When the initial uptake of tetrakis(ethylmethylamido)hafnium with no inhibitor on bare Cu(111) versus hydroxylated monoclinic HfO2(-111), with 2.3 terminal OH and 2.3 bridging OH per nm² (p_precursor = 10 Pa) is calculated with transition-state theory on optB88-vdW//r2SCAN+rVV10 (no better than guessing on published processes) (remark: r2SCAN+rVV10 missed its lab check on sticking probabilities; first steps on ideal surfaces, not a film's selectivity; this approach missed its lab check on selectivity; uptake on Cu(111) may be too high), the log10 of the uptake rate on Cu(111) over that on crystalline HfO2 (150 °C) is 0.0, the log10 of the uptake rate on Cu(111) over that on crystalline HfO2 (250 °C) is 0.0 and the log10 of the uptake rate on Cu(111) over that on crystalline HfO2 (350 °C) is -0.3.